formula, symmetry, system, functional, remark, result, expt.
AlAsO₄ (aluminum arsenate), I4̄, -, DFT (PBE), -, cell length a 5.177 Å; unit-cell edge length c 7.634 Å; ρ 2.693 g/cm3; mean nearest-neighbour (NN) spacing 1.715 Å, AlAsO4 (P3121): density = 3.25 g/cm³
CuAu-ordered Ga₂SbAs, P4̄m2, under biaxial strain of +2.25% in the (100) plane, revTPSS, without LO-TO splitting, highest Γ-point phonon frequency 229 cm^-1, -
YAlN₂, P3m1, -, DFT (PBEsol), doubtful, hole eff. mass (directional harmonic avg.) 1.903 m_0, -
EuGa₃Al, I4mm, under uniaxial strain of +0.8% in the [001] direction, DFT (PBE), doubtful, DOS within ~0.2 eV of EF 0.386 states/eV per atom; spin polarization near the Fermi level 44.38 %, -
AuSn₈Sb, C222, -, r2SCAN+rVV10, -, calculated band gap 0.00 eV, -
BaFCl, F4̄3m, pressurized to 4 GPa, DFT (PBE), -, calculated band gap 6.48 eV, -
NbRe₃, Cmmm, -, WC, -, mean atomic volume 15.4 Å3/atom, -
TiSiS₄, P4̄m2, -, DFT-LDA, -, E_form -0.94 eV atom⁻¹, -